With HSE06 on r2SCAN geometries, we obtain for an H atom (neighbours Zn at 1.63 Å (which has 2 O), In at 1.97 Å (5 O); nearest O at 2.86 and 2.88 Å) at an O vacancy holding one H (charge 0; as H on metal; the missing O was bonded to 2 In and 1 Zn; nearest metals Zn at 1.7 Å, In at 2.3 Å, In at 2.4 Å, Ga at 3.2 Å and Ga at 3.7 Å) in amorphous InGaZnO4 of low density (4.75 g/cm³) (remark: a learned potential made the glass; this form is never the stable one in HSE06) a s-projected atomic spin population (PAW sphere) of 0.021 electrons.